DFT results

Calculations on CaMg2Al2N4 (Cm) (temperature: 300, grain: 20) with Boltzmann equation in PET-MAD, on a structure that the potential relaxed and DFT didn't yield a mean lattice thermal conductivity κ_L at 300 K (BTE, machine learning potential) of 11.56 W m⁻¹ K⁻¹, a phonon thermal conductivity in the direction of highest conductivity at 300 K from Boltzmann transport calculations with an ML potential of 16.50 W m⁻¹ K⁻¹, a Boltzmann-transport lattice thermal conductivity κ_l along the poorest-conducting direction at 300 K from a machine-learned force field of 8.28 W m⁻¹ K⁻¹, a max-to-min anisotropy ratio of the phonon thermal conductivity at 300 K from BTE calculations with a machine-learned force field of 1.99, an orientation-averaged phonon thermal conductivity at 300 K excluding phonon-isotope scattering (BTE with MLIP force constants) of 11.79 W m⁻¹ K⁻¹ and a mean relative phonon linewidth at 300 K (BTE, machine-learning potential) of 1.13 %.
With Boltzmann equation in PET-MAD, on a structure that the potential relaxed and DFT didn't, we obtain for Li2BeSiS4 (Pc) (temperature: 300) a mean lattice thermal conductivity κ_L at 300 K (BTE, machine learning potential) of 12.78 W m⁻¹ K⁻¹, a phonon thermal conductivity in the direction of highest conductivity at 300 K from Boltzmann transport calculations with an ML potential of 13.01 W m⁻¹ K⁻¹, a Boltzmann-transport lattice thermal conductivity κ_l along the poorest-conducting direction at 300 K from a machine-learned force field of 12.39 W m⁻¹ K⁻¹, a max-to-min anisotropy ratio of the phonon thermal conductivity at 300 K from BTE calculations with a machine-learned force field of 1.05, an orientation-averaged phonon thermal conductivity at 300 K excluding phonon-isotope scattering (BTE with MLIP force constants) of 12.94 W m⁻¹ K⁻¹ and a mean relative phonon linewidth at 300 K (BTE, machine-learning potential) of 0.87 %.
With Boltzmann equation in PET-OMat, on a structure that the potential relaxed and DFT didn't, we obtain for TiZnF6 (R-3) (temperature: 300) a mean lattice thermal conductivity κ_L at 300 K (BTE, machine learning potential) of 2.08 W m⁻¹ K⁻¹, a phonon thermal conductivity in the direction of highest conductivity at 300 K from Boltzmann transport calculations with an ML potential of 2.40 W m⁻¹ K⁻¹, a Boltzmann-transport lattice thermal conductivity κ_l along the poorest-conducting direction at 300 K from a machine-learned force field of 1.93 W m⁻¹ K⁻¹, a max-to-min anisotropy ratio of the phonon thermal conductivity at 300 K from BTE calculations with a machine-learned force field of 1.24, an orientation-averaged phonon thermal conductivity at 300 K excluding phonon-isotope scattering (BTE with MLIP force constants) of 2.09 W m⁻¹ K⁻¹ and a mean relative phonon linewidth at 300 K (BTE, machine-learning potential) of 5.70 %.
Calculations on AlCrO3 (R-3) (temperature: 300) with Boltzmann equation in PET-OMat, on a structure that the potential relaxed and DFT didn't yield a mean lattice thermal conductivity κ_L at 300 K (BTE, machine learning potential) of 27.00 W m⁻¹ K⁻¹, a phonon thermal conductivity in the direction of highest conductivity at 300 K from Boltzmann transport calculations with an ML potential of 28.62 W m⁻¹ K⁻¹, a Boltzmann-transport lattice thermal conductivity κ_l along the poorest-conducting direction at 300 K from a machine-learned force field of 26.19 W m⁻¹ K⁻¹, a max-to-min anisotropy ratio of the phonon thermal conductivity at 300 K from BTE calculations with a machine-learned force field of 1.09, an orientation-averaged phonon thermal conductivity at 300 K excluding phonon-isotope scattering (BTE with MLIP force constants) of 27.17 W m⁻¹ K⁻¹ and a mean relative phonon linewidth at 300 K (BTE, machine-learning potential) of 0.71 %.
Calculations on NbGdO4 (C2/c) (temperature: 300, grain: 20) with Boltzmann equation in PET-OMat, on a structure that the potential relaxed and DFT didn't (remark: without scattering by spins) yield a mean lattice thermal conductivity κ_L at 300 K (BTE, machine learning potential) of 2.98 W m⁻¹ K⁻¹, a phonon thermal conductivity in the direction of highest conductivity at 300 K from Boltzmann transport calculations with an ML potential of 3.55 W m⁻¹ K⁻¹, a Boltzmann-transport lattice thermal conductivity κ_l along the poorest-conducting direction at 300 K from a machine-learned force field of 2.27 W m⁻¹ K⁻¹, a max-to-min anisotropy ratio of the phonon thermal conductivity at 300 K from BTE calculations with a machine-learned force field of 1.56, an orientation-averaged phonon thermal conductivity at 300 K excluding phonon-isotope scattering (BTE with MLIP force constants) of 2.98 W m⁻¹ K⁻¹ and a 300 K lattice thermal conductivity (LTC) along a from the Peierls–Boltzmann equation using a machine-learned potential of 3.15 W m⁻¹ K⁻¹.
Calculations on BeZn3S4 (I-42m) (temperature: 300, grain: 20) with Boltzmann equation in PET-MAD, on a structure that the potential relaxed and DFT didn't yield a mean lattice thermal conductivity κ_L at 300 K (BTE, machine learning potential) of 18.55 W m⁻¹ K⁻¹, a phonon thermal conductivity in the direction of highest conductivity at 300 K from Boltzmann transport calculations with an ML potential of 19.06 W m⁻¹ K⁻¹, a Boltzmann-transport lattice thermal conductivity κ_l along the poorest-conducting direction at 300 K from a machine-learned force field of 17.54 W m⁻¹ K⁻¹, a max-to-min anisotropy ratio of the phonon thermal conductivity at 300 K from BTE calculations with a machine-learned force field of 1.09, an orientation-averaged phonon thermal conductivity at 300 K excluding phonon-isotope scattering (BTE with MLIP force constants) of 19.89 W m⁻¹ K⁻¹ and a mean relative phonon linewidth at 300 K (BTE, machine-learning potential) of 0.71 %.
Experimentally, MgCO3 (R-3c) has a thermal conductivity of 5.82 W/(m K) (magnesite, 298 K, natural). With Boltzmann equation in PET-OMat, on a structure that the potential relaxed and DFT didn't, we obtain for MgCO3 (R-3c) (temperature: 300, grain: 20) a mean lattice thermal conductivity κ_L at 300 K (BTE, machine learning potential) of 14.83 W m⁻¹ K⁻¹, a phonon thermal conductivity in the direction of highest conductivity at 300 K from Boltzmann transport calculations with an ML potential of 14.90 W m⁻¹ K⁻¹, a Boltzmann-transport lattice thermal conductivity κ_l along the poorest-conducting direction at 300 K from a machine-learned force field of 14.79 W m⁻¹ K⁻¹, a max-to-min anisotropy ratio of the phonon thermal conductivity at 300 K from BTE calculations with a machine-learned force field of 1.01, an orientation-averaged phonon thermal conductivity at 300 K excluding phonon-isotope scattering (BTE with MLIP force constants) of 15.20 W m⁻¹ K⁻¹ and a mean relative phonon linewidth at 300 K (BTE, machine-learning potential) of 1.10 %.
When GaAgS2 (I-42d) is measured, the thermal conductivity is 1.4 W/(m K) (chalcopyrite). With Boltzmann equation in PET-MAD, on a structure that the potential relaxed and DFT didn't, we obtain for GaAgS2 (I-42d) (temperature: 300, grain: 20) a mean lattice thermal conductivity κ_L at 300 K (BTE, machine learning potential) of 0.97 W m⁻¹ K⁻¹, a phonon thermal conductivity in the direction of highest conductivity at 300 K from Boltzmann transport calculations with an ML potential of 1.02 W m⁻¹ K⁻¹, a Boltzmann-transport lattice thermal conductivity κ_l along the poorest-conducting direction at 300 K from a machine-learned force field of 0.88 W m⁻¹ K⁻¹, a max-to-min anisotropy ratio of the phonon thermal conductivity at 300 K from BTE calculations with a machine-learned force field of 1.15, an orientation-averaged phonon thermal conductivity at 300 K excluding phonon-isotope scattering (BTE with MLIP force constants) of 0.98 W m⁻¹ K⁻¹ and a mean relative phonon linewidth at 300 K (BTE, machine-learning potential) of 4.04 %.